| compound | symmetry | case | theory | remark | result |
|---|---|---|---|---|---|
| tetragonal NiCu3Al | I4mm | at a pressure of 7.5 GPa | GGA-PBEsol | - | density of states N(E) averaged over approximately EF ± 0.2 eV 0.425 states/eV per atom |
| tetragonal TaRhCoZn | I-4m2 | - | BLYP | - | density of states N(E) averaged over approximately EF ± 0.2 eV 0.374 states/eV per atom; average vF 5.054 10⁵ m/s |
| Sc3Ru4Sb | R-3m | - | BEEF-vdW | - | density of states N(E) averaged over approximately EF ± 0.2 eV 0.682 states/eV per atom |
| tetragonal PdNiInBi | P4mm | - | M06-SX | - | density of states N(E) averaged over approximately EF ± 0.2 eV 0.296 states/eV per atom; average vF 8.524 10⁵ m/s |
| hexagonal LaCuGe | P6_3/mmc | with the lattice vectors of YbCuGe | r²SCAN | - | density of states N(E) averaged over approximately EF ± 0.2 eV 0.209 states/eV per atom |
| D019 Ti3Sn | P63/mmc | +2% biaxial strain in the (0001) plane, other dimensions held | r²SCAN | doubtful: the average over energy may be far from the value at the Fermi level itself, and can even change the other way | density of states N(E) averaged over approximately EF ± 0.2 eV 1.077 states/eV per atom |
| orthorhombic NbRu4Co3 | Cmm2 | at a pressure of 1.5 GPa | TASK | - | density of states N(E) averaged over approximately EF ± 0.2 eV 0.990 states/eV per atom; spin polarization around the Fermi energy -11.91 %; highest spin moment of any atom 1.575 μB |
| tetragonal CoNi2Ga | P4/mmm | ε_biax = -3% in the (001) plane | LDA (VWN) | - | density of states N(E) averaged over approximately EF ± 0.2 eV 1.171 states/eV per atom; average vF 2.057 10⁵ m/s; spin polarization around the Fermi energy -54.16 %; highest spin moment of any atom 1.090 μB |
| rhombohedral BiSb2Te4 | R-3m | - | LDA (VWN) | doubtful | density of states N(E) averaged over approximately EF ± 0.2 eV 0.566 states/eV per atom |
| tetragonal ZrCrGe | I4/mmm | - | BEEF-vdW | not the ground state; doubtful | density of states N(E) averaged over approximately EF ± 0.2 eV 0.655 states/eV per atom |
| delta-AuSn | - | uniaxial strain ε = -0.75% along [0001] | GGA-PBEsol | - | density of states N(E) averaged over approximately EF ± 0.2 eV 0.328 states/eV per atom; average vF 11.54 10⁵ m/s; strain energy 0.549 meV per atom; longitudinal stress in uniaxial tension (+) or compression (−) -1.091 GPa |
| rhombohedral CoPtCu5 | R3m | ε_biax = +2.4% in the (0001) plane | HSEsol | - | density of states N(E) averaged over approximately EF ± 0.2 eV 0.291 states/eV per atom; spin polarization around the Fermi energy -18.93 %; highest spin moment of any atom 2.211 μB; mean biaxial stress (tension positive) 7.468 GPa |
| tetragonal Fe6AlGe | P4/mmm | - | r²SCAN | - | density of states N(E) averaged over approximately EF ± 0.2 eV 0.428 states/eV per atom; spin polarization around the Fermi energy 11.01 %; highest spin moment of any atom 2.641 μB |
| trigonal Pt2Ge3 | P-3m1 | - | vdW-DF3-opt1 | - | density of states N(E) averaged over approximately EF ± 0.2 eV 0.472 states/eV per atom |
| monoclinic Mn2PdNi3 | P2/m | - | GGA-PBEsol | - | density of states N(E) averaged over approximately EF ± 0.2 eV 0.884 states/eV per atom; spin polarization around the Fermi energy -5.44 %; highest spin moment of any atom 3.419 μB |
| A15 Nb3Si | - | uniaxially strained by +2.4% along [001], zero transverse strain | MN15-L | - | density of states N(E) averaged over approximately EF ± 0.2 eV 1.208 states/eV per atom |